tetragonal CoPd3 in P4/mmm by DFT-r2SCAN -> N(E) within ~0.2 eV of E_F 0.819 states/eV per atom, ⟨v_F⟩ 3.709 10⁵ m/s, spin polarisation near the Fermi level -61.60 %, maximum site-projected spin moment 2.282 μB; vs experiment: CoPd3 (phase not stated): ordered moment = 2 μB (for Co, neutron diffraction)
Ge5Si3 in Cm, -3% biaxial strain in the (001) plane by Tersoff (force field) -> ΔE vs. the undeformed cell 22.45 meV per atom, average in-plane stress (tensile positive) -5.726 GPa
kesterite-type Cu2ZnSnSe4, +2% (001) biaxial strain by DFT-PBE -> out-of-plane strain normal to (001) -2.420 %
In3Ga2P3As2 in Imm2 by DFT-r2SCAN (remark: doubtful: it includes the strain energy of another functional's geometry) -> E_f -0.4 eV atom⁻¹
monoclinic In4Al2P3Sb3 in Cm by DFT-r2SCAN -> theoretical band gap 0.3 eV
TiWAgCu in P4mm by LDA (VWN) -> N(E) within ~0.2 eV of E_F 0.994 states/eV per atom, ⟨v_F⟩ 2.655 10⁵ m/s
rhombohedral GeS in R3m, -2% strain applied along the [0001] axis by PBEsol0 (remark: doubtful: the step to a band edge, which was taken from another method's bands, may not hold here) -> theoretical band gap 0.6 eV; vs experiment: unstrained GeS (Pnma): band gap = 1.65 eV
trigonal TaWS2Se2 in P3m1, at a pressure of 1.5 GPa by PBE+D3(BJ) -> atomic volume 19 Å³ per atom